Calculated properties

We ran HSE06 on r2SCAN geometries on an O vacancy holding one H (charge 0; as H on metal; the missing O was bonded to 1 In and 2 Zn; nearest metals Zn at 1.7 Å, Zn at 2.0 Å, In at 2.3 Å, Zn at 3.0 Å and Zn at 3.1 Å) in amorphous phase of In-Ga-Zn-O with 1:1:2 cation stoichiometry (remark: not checked against measurements; a learned potential made the glass; this form is never the stable one in HSE06) and found that its standard deviation of the whole ESR pattern from In, Ga and H hyperfine splittings is 178.6 mT, its standard deviation of the whole ESR pattern from In, Ga and H hyperfine splittings (without the nucleus that adds most) is 49.7 mT and its participation ratio of the spin (as a share of a cell of about 160 atoms) is 0.045.